First-principles data

When Pt2Si (diplatinum silicide) in I4/mmm (shear plane (011), shear direction [11-1], remaining stresses zero) is calculated with r2SCAN meta-GGA, the min. Pt-Pt distance at max. stress (neighbors defined at zero strain) is 2.8 Å, the longest Pt–Pt bond length at peak stress (bonds as defined in the unstrained crystal) is 2.93 Å, the smallest platinum–silicon separation at maximum stress between atoms that were neighbours at zero strain is 2.44 Å and the maximum Pt–Si bond length at peak stress (bonds as defined in the unstrained crystal) is 2.50 Å.